| formula | symmetry | system | functional | remark | result |
|---|---|---|---|---|---|
| rutile SnO₂ | P4₂/mnm | Ta interstitial migration, q=+3 | DFT (r2SCAN) | At the lowest form or the saddle a carrier is only weakly bound, and spreads over much of the supercell | energy barrier for migration within the (0 0 1) plane 1.83 eV; migration barrier ΔE_m in all three dimensions (upper limit) 2.30 eV |
| rhombohedral Sr₃(BO₃)₂(0001) | R3̄c | top layer BO₃, then 3 Sr, from the bulk band edges | hybrid DFT (HSE06) | - | ionization potential (IP) 5.87 eV |
| rhombohedral Ca₈AsP₃I₄ | R3̄m | O_As, in the growth that favours it most | r²SCAN+rVV10 with HSE06 band edges | further charges may be stable | formation energy at the VBM for charge state +1 -0.35 eV; formation energy at the VBM for charge state 0 1.80 eV |
| wurtzite ZnO | P63mc | Ag on Zn's site next to Li on Zn's site | PBE0 | - | (-1/0) CTL above the VBM 1.02 eV; (-2/-1) CTL above the VBM 2.11 eV |
| rhombohedral ordered MgSe₀.₅S₀.₅ | R3̄m | N_S | hybrid DFT (HSE06) | further charges may be stable | (-1/0) CTL above the VBM 0.04 eV; (-1/0) CTL below the CBM 2.85 eV |
| wurtzite-stannite Cu₂MnSiSe₄(1 1 0) | - | top layer MnSe, then CuSe, from the bulk band edges | hybrid DFT (HSE06) | - | ionization potential (IP) 5.72 eV |
| Sr3B2S6 | C2/c | (10-1) surface, ending in S over Sr | DFT (r2SCAN) | - | perpendicular relaxation of the outermost sulfur atoms away from the slab's central plane 0.06 Å |
| trigonal ordered Mg₀.₂Zn₀.₈S | P3m1 | Znᵢ | r²SCAN with HSE06 band edges | further charges may be stable | unpaired-spin count for q = +2 0.00; unpaired-spin count for q = +1 1; unpaired-spin count for q = 0 0.00 |
| monoclinic AgCdAlTe₃ | Cm | Cd_Ag, in the growth that favours it most | r²SCAN+rVV10 with HSE06 band edges | - | formation energy at the VBM for charge state +1 -0.24 eV; formation energy at the VBM for charge state 0 1.07 eV; formation energy at the VBM for charge state -1 2.81 eV |
| rhombohedral ordered ZnSe₀.₇₅S₀.₂₅ | R3m | V_S | hybrid DFT (HSE06) | - | (0/+2) CTL above the VBM 1.37 eV; (0/+2) CTL below the CBM 1.11 eV; (-2/0) CTL above the VBM 2.41 eV; (-2/0) CTL below the CBM 0.06 eV |
| CdZn7Se8 | F-43m | Se vacancy, site 16e at 0.87 0.87 0.87 | r²SCAN with HSE06 band edges | further charges may be stable | ZPL position for hole capture by a center of charge +1 1.32 eV; structural relaxation energy after a defect of charge +1 captures a hole 1.04 eV; mean phonon energy ħω for hole capture at q = +1 10 meV; Huang–Rhys factor S (lower bound, hole capture, q = +1) 99.9; ΔE_b (classical, nonradiative hole capture, q = +1) 0.02 eV |
| triclinic Na₂H₄Te₂O₇(0 0 1) | P1̄ | top layer NaO, then O, from the bulk band edges | DFT (r2SCAN) | - | ionization potential (IP) 5.96 eV |
| BaMg5Bi4 | P-3m1 | Mg vacancy, site 1b at 0 0 0.5 | hybrid DFT (HSE06) | - | (-1/0) CTL above the VBM 0.00 eV; (-1/0) CTL below the CBM 0.59 eV; (-2/-1) CTL above the VBM 0.03 eV; (-2/-1) CTL below the CBM 0.56 eV |
| Sc9Te2 | Cmc21 | (010) surface, ending in Sc over Sc (out of 3 Sc), 2 Sc (out of 3 Sc) and Sc | DFT (r2SCAN) | - | perpendicular relaxation of the outermost scandium atoms away from the slab's central plane -0.40 Å |
| triclinic ZnIn₂Se₂S₂ | P1 | V_In, site 1a at 0.5 0.49 0.0 | hybrid DFT (HSE06) | further charges may be stable | (-3/-2) CTL above the VBM 1.93 eV; (-3/-2) CTL below the CBM 0.25 eV |
| tetragonal ordered Hf₀.₂₅Zr₀.₇₅O₂ | I4̄2m | Nb_Zr, site 4d at 0 0.5 0.25 | hybrid DFT (HSE06) | - | (0/+1) CTL above the VBM 3.91 eV; (0/+1) CTL below the CBM 1.93 eV; (-1/0) CTL above the VBM 4.44 eV; (-1/0) CTL below the CBM 1.39 eV |
| hexagonal SmCuSn(0001) | P6₃mc | top layer Cu, then Sn and, on the other side, top layer Sm, then Sn | DFT (r2SCAN) | - | averaged surface energy E_surf 1.49 J/m2; mean tensile surface stress averaged over in-plane directions 0.9 N/m |
| monoclinic Sn₃Se₃S | P2₁/m | - | r²SCAN+rVV10 | - | area-normalized exfoliation energy 30.0 meV/Å^2; E_exf 89 meV atom⁻¹; ionization potential (IP) of the isolated layer 5.06 eV |
| hexagonal Sr₃Co(CN)₃ | P6₃/m | S_N | r²SCAN with HSE06 band edges | further charges may be stable | unpaired-spin count for q = +1 0.00; unpaired-spin count for q = -1 0.00; unpaired-spin count for q = -2 1 |
| orthorhombic Cu₂MgSiS₄ | Pmn2₁ | Si_Mg | r²SCAN with HSE06 band edges | further charges may be stable | unpaired-spin count for q = +2 0.00; unpaired-spin count for q = +1 1; unpaired-spin count for q = 0 0.00; unpaired-spin count for q = -2 0.00 |
| triclinic C₆H₃B₃F₉K₃(0 0 1) | P1̄ | top layer F, then F and B, from the bulk band edges | hybrid DFT (HSE06) | - | electron affinity χ 1.56 eV |
| orthorhombic Ba₃Ti₂O₇ | Fmm2 | V_Ti, in the growth that favours it most | r²SCAN with HSE06 band edges | further charges may be stable | formation energy at the VBM for charge state -4 10.08 eV |
| orthorhombic Pr₃Tl₅(0 0 1) | Cmcm | top layer Tl, then 2 Pr and, on the other side, top layer PrTl₃, then Tl | DFT (r2SCAN) | - | averaged surface energy E_surf 0.86 J/m2; mean tensile surface stress averaged over in-plane directions 1.2 N/m |
| monoclinic AgAuS₄(1 1 0) | P2/c | top layer S, then S, from the bulk band edges | DFT (r2SCAN) | - | electron affinity χ 4.99 eV |